{"formula": "ordered Sn₀.₃Si₀.₇", "sg": "#44", "case": "neutral Sn vacancy defect (site 1 of 3), 30-atom cell", "xc": "r2SCAN", "mean outward shift of the defect site's first shell of neighbours [Å]": -0.795, "largest shift of a host atom [Å]": 2.566}
{"formula": "CdSiPAs", "sg": "#9", "xc": "HSE06", "lattice constant a [Å]": 8.212, "lattice constant b [Å]": 8.211, "lattice constant c [Å]": 6.695, "density [g/cm³]": 4.538, "mean distance to the nearest neighbour [Å]": 2.359, "mean distance from Si to its 4 nearest neighbours [Å]": 2.307}
{"formula": "Fe₇Al₄Ge₆", "sg": "#229", "xc": "BEEF-vdW", "density of states within about 0.4 eV of the Fermi level [states/eV per atom]": 0.567, "spin polarisation near the Fermi level [%]": -61.41, "largest spin moment on one atom [μB]": 1.635}
{"formula": "Sc₄CSb₂", "sg": "#139", "case": "Pb incorporated on the Sb sublattice, 1 in 10", "xc": "PBEsol", "substitution energy [eV]": 0.80}
{"formula": "Mg₄VO₅", "sg": "#87", "case": "(001) slab, 6.4 Å film", "xc": "N12-SX", "remark": "not the ground state", "ionization potential [eV]": 2.59}
{"formula": "InGa₂As₃", "sg": "#5", "case": "(100) slab, 6.1 Å film", "xc": "SG4", "ionization potential [eV]": 4.80}
{"formula": "ScCuSeS", "sg": "#8", "xc": "LDA", "remark": "doubtful: it includes the strain energy of another functional's geometry", "energy of mixing from ScCuSe2 and ScCuS2 in the P3m1 structure [meV/atom]": 0.672}
{"formula": "MgHg₂Se₃", "sg": "#8", "xc": "r2SCAN+rVV10+SOC", "formation energy [eV/atom]": -0.64}
{"formula": "SrTiO₃", "sg": "#11", "case": "(100) slab, 5.4 Å film", "xc": "HSE06", "computed band gap [eV]": 4.64, "lab value": "bulk SrTiO3 (perovskite): band gap = 3.2 eV (indirect, approximate)"}
{"formula": "Ti₆Al₂C", "case": "(111) slab, about 14 Å thick (on the ordered crystal's own axes)", "xc": "SOGGA", "magnetic moment [μB/atom]": 0.03}
{"formula": "YHBrI", "sg": "P-3m1", "xc": "SevenNet-0+D3(BJ) (machine-learned potential)", "elastic constant C44 [GPa]": 3.70, "Poisson's ratio (Hill average)": 0.303}
{"formula": "Ti₂Cr₂CuTe₈", "sg": "#44", "xc": "PBEsol", "density of states within about 0.4 eV of the Fermi level [states/eV per atom]": 0.437, "spin polarisation near the Fermi level [%]": 20.79, "largest spin moment on one atom [μB]": 2.824, "energy of mixing from Ti4CuTe8 and Cr4CuTe8 in the F-43m structure [meV/atom]": -0.057}